amorphous SiO₂ surface with an OH density of 4.1 nm⁻², MoOCl4 adsorbed on a full inhibitor layer of ethanol (bound by EtOH + OH* → C2H5O* + H2O; 3.4 per nm²), less one molecule per cell,, 1.45 nm² periodic slab model | ωB97M-V//r2SCAN+rVV10 (remark: not checked against measurements; one patch of a glass that a learned potential made; the slab has a lower form) | adsorption energy for molecular (undissociated) adsorption, negative if favourable: -1.05 eV